Computed values

Co<sub>2</sub>N (dicobalt nitride) (Pnnm) was studied in r2SCAN meta-GGA, where its density ρ equals 7.97 g/cm³, its E<sub>compound</sub> − E<sub>competing</sub> phases equals 197 meV atom⁻¹, its cohesive energy equals 4.56 eV atom⁻¹ and its DOS at E<sub>F</sub> equals 0.30 per eV per atom. As measured, Co2N (Pnnm) has a density of 7.66 g/cm³ (X-ray density). Within r2SCAN meta-GGA, Fe6Ge2B (P-62m) is found to have a density ρ of 7.97 g/cm³, an E<sub>compound</sub> − E<sub>competing</sub> phases of 22 meV atom⁻¹, a cohesive energy of 4.76 eV atom⁻¹ and a DOS at E<sub>F</sub> of 0.50 per eV per atom. Within r2SCAN+rVV10, chalcopyrite BeSnAs2 (I-42d) is found to have a density ρ of 5.23 g/cm³, an E<sub>compound</sub> − E<sub>competing</sub> phases of -77 meV atom⁻¹ and a cohesive energy of 3.61 eV atom⁻¹. Within r2SCAN meta-GGA, Sc<sub>4</sub>AsTe<sub>3</sub> (Pm-3m) is found to have a density ρ of 5.47 g/cm³, an E<sub>compound</sub> − E<sub>competing</sub> phases of 126 meV atom⁻¹, a cohesive energy of 4.54 eV atom⁻¹ and a DOS at E<sub>F</sub> of 0.61 per eV per atom. NaH<sub>3</sub>Se<sub>2</sub>O<sub>6</sub> (sodium trihydrogen selenite) (P2<sub>1</sub>/c) was studied in r2SCAN+rVV10, where its density ρ equals 3.39 g/cm³, its E<sub>compound</sub> − E<sub>competing</sub> phases equals 27 meV atom⁻¹ and its cohesive energy equals 3.64 eV atom⁻¹. Measurements on it find a density of 3.2 g/cm³ (298 K, directly measured density). Within r2SCAN meta-GGA, the La-Ir-In compound LaIrIn<sub>2</sub> (Pbcm) is found to have a density ρ of 9.97 g/cm³, an E<sub>compound</sub> − E<sub>competing</sub> phases of -11 meV atom⁻¹, a cohesive energy of 4.67 eV atom⁻¹ and a DOS at E<sub>F</sub> of 0.42 per eV per atom. Within r2SCAN+U, nickel aluminum oxide (Ni<sub>3</sub>AlO<sub>6</sub>) (R3) is found to have a density ρ of 5.51 g/cm³, an E<sub>compound</sub> − E<sub>competing</sub> phases of 74 meV atom⁻¹ and a DOS at E<sub>F</sub> of 0.36 per eV per atom. the Fe-Co compound Fe<sub>7</sub>Co<sub>2</sub> (P-3m1) was studied in r2SCAN meta-GGA, where its density ρ equals 8.19 g/cm³, its E<sub>compound</sub> − E<sub>competing</sub> phases equals 11 meV atom⁻¹, its cohesive energy equals 4.79 eV atom⁻¹ and its DOS at E<sub>F</sub> equals 0.33 per eV per atom. ordered Sc<sub>1.5</sub>In<sub>0.5</sub>N (P6<sub>3</sub>/mmc) was studied in r2SCAN meta-GGA, where its density ρ equals 5.07 g/cm³, its E<sub>compound</sub> − E<sub>competing</sub> phases equals 5 meV atom⁻¹, its cohesive energy equals 5.64 eV atom⁻¹ and its DOS at E<sub>F</sub> equals 0.34 per eV per atom. Within r2SCAN meta-GGA, Ge<sub>3</sub>P<sub>4</sub> (I-42m) is found to have a density ρ of 3.93 g/cm³, an E<sub>compound</sub> − E<sub>competing</sub> phases of 47 meV atom⁻¹ and a cohesive energy of 3.57 eV atom⁻¹. Within r2SCAN meta-GGA, the Mn-Co compound Mn<sub>5</sub>Co<sub>3</sub> (Cmmm) is found to have a density ρ of 7.65 g/cm³, an E<sub>compound</sub> − E<sub>competing</sub> phases of 53 meV atom⁻¹, a cohesive energy of 3.94 eV atom⁻¹ and a DOS at E<sub>F</sub> of 0.25 per eV per atom. Within r2SCAN+rVV10, AlPO4 (I-4) is found to have a density ρ of 2.29 g/cm³, an E<sub>compound</sub> − E<sub>competing</sub> phases of 21 meV atom⁻¹ and a cohesive energy of 5.97 eV atom⁻¹. As measured, AlPO4 (trigonal, P3121) has a density of 2.56 g/cm³ (single crystal, 298 K). Within r2SCAN meta-GGA, monoclinic strontium aluminate is found to have a density ρ of 3.56 g/cm³, an E<sub>compound</sub> − E<sub>competing</sub> phases of -7 meV atom⁻¹ and a cohesive energy of 6.23 eV atom⁻¹. Within r2SCAN meta-GGA, BaTa2O6 (P-31m) is found to have a density ρ of 7.02 g/cm³, an E<sub>compound</sub> − E<sub>competing</sub> phases of 17 meV atom⁻¹ and a cohesive energy of 7.15 eV atom⁻¹. When BaTa2O6 (hexagonal, P6/mmm) is measured, the density is 7.65 g/cm³ (experimental density). PrLuO<sub>3</sub> perovskite was studied in r2SCANh, where its density ρ equals 8.40 g/cm³ and its E<sub>compound</sub> − E<sub>competing</sub> phases equals -1 meV atom⁻¹. Within r2SCAN meta-GGA, Hf2ZrN (Immm) is found to have a density ρ of 10.86 g/cm³, an E<sub>compound</sub> − E<sub>competing</sub> phases of 67 meV atom⁻¹, a cohesive energy of 6.78 eV atom⁻¹ and a DOS at E<sub>F</sub> of 0.49 per eV per atom.